r2SCAN meta-GGA gives As4 Cs2 Ga2 Ge1 (Ibam) a r2SCAN electronic dielectric constant of 7.71.

r2SCAN meta-GGA gives Ag3 Al2 I1 Te4 (I-4m2) a r2SCAN electronic dielectric constant of 6.86.

r2SCAN meta-GGA gives TlBa2SbO6 (R-3) a r2SCAN electronic dielectric constant of 5.31.

r2SCAN meta-GGA predicts that Ba3 O5 Tl4 (P-3m1) has a r2SCAN electronic dielectric constant of 6.49.

r2SCAN meta-GGA gives Au1 Cs2 Cu1 O2 (Imm2) a r2SCAN electronic dielectric constant of 3.97.

r2SCAN meta-GGA gives RbBF4 (I41/amd) a r2SCAN electronic dielectric constant of 1.86.

r2SCAN meta-GGA gives O3 Rh2 (C2/m) a r2SCAN electronic dielectric constant of 10.13.

r2SCAN meta-GGA predicts that CaAl2Se4 (R-3m) has a r2SCAN electronic dielectric constant of 5.12.

r2SCAN meta-GGA gives Cl1 Li1 O1 Pb1 (C2/m) a r2SCAN electronic dielectric constant of 3.69.

r2SCAN meta-GGA predicts that F6 Mg1 Pb2 (I4/mmm) has a r2SCAN electronic dielectric constant of 3.15.

r2SCAN meta-GGA gives calcite-type ScBO3 a r2SCAN electronic dielectric constant of 3.63.

r2SCAN meta-GGA predicts that Cu1 Li5 O4 (C2/m) has a r2SCAN electronic dielectric constant of 4.05.